rhombohedral Ca₂FeNi₁₆ (R3m) by r2SCAN => net magnetic moment 0.66 μB/atom
orthorhombic In₄As₃P (Pmm2), interstitial hydrogen by r2SCAN+rVV10 => volume that one added H atom takes up 20.2 Å³, change of the cell's net moment with one H atom added 0.00 μB
tetragonal ZrPd₇As₂ (I4/mmm) by r2SCAN => shear modulus 44 GPa, Young's modulus 120 GPa
tetragonal ThOs₂Ge₂ (I4/mmm) by r2SCAN => net magnetic moment 0.00 μB/atom
hexagonal BaCu (P6₃/mmc) by r2SCAN+rVV10 (remark: another defect is cheaper) => energy of the cheapest swap of two unlike atoms 2.71 eV
tetragonal Ni₄Ir₂In₂C (P4/mmm) by r2SCAN => density 12.36 g/cm³, cohesive energy 5.09 eV/atom, states at Fermi level 0.36 per eV per atom
α-copper(II) metavanadate (P1̄) by r2SCAN+rVV10 => formation energy -2.16 eV/atom
tetragonal iron hemiboride by r2SCAN => lowest plasma frequency of any direction 4.34 eV, highest plasma frequency of any direction 4.46 eV, plasma frequency along a 4.34 eV, plasma frequency along b 4.34 eV, plasma frequency along c 4.46 eV, root-mean-square Fermi velocity 3.57 10⁵ m/s
orthorhombic Zr₃InN (Cmcm) by r2SCAN+rVV10 => formation energy -1.10 eV/atom
Tl3Sb2Cl9 (Pnma) by HSE06 => computed least direct gap 3.26 eV
orthorhombic Hf₃B₄ (Immm) by r2SCAN+rVV10 => elongation of the equilibrium shape 1.01, flatness of the equilibrium shape 1.28, share of the equilibrium shape on its main form of face 43 %, mean surface energy of the equilibrium shape 2.98 J/m², formation energy of a 5 nm particle -0.653 eV per atom, sphericity of the equilibrium shape 0.92
tetragonal Mg₂HgSe₃ (P4̄m2) by r2SCAN+rVV10 => formation energy -1.04 eV/atom
CuGa15Si16O48 (P31m), (10-10) surface by r2SCAN => surface energy 1.37 J/m2
monoclinic Cu₃Ga₃Te₄Se₂ (C2) by HSE06 => computed band gap 1.25 eV
SmTaO4 (C2/c) by r2SCAN (remark: 4f moments left out) => net magnetic moment 0.00 μB/atom
beta-gallium monosulfide (P6₃/mmc) by vdW-DF3-opt2 => exfoliation energy 17.0 meV/Å², depth of a free layer's highest filled level below the vacuum's 6.475 eV, net moment of a free layer 0 μB per nm², computed excess of a free layer's least direct gap over its band gap 0.12 eV, computed excess of a free layer's band gap over the crystal's 1.02 eV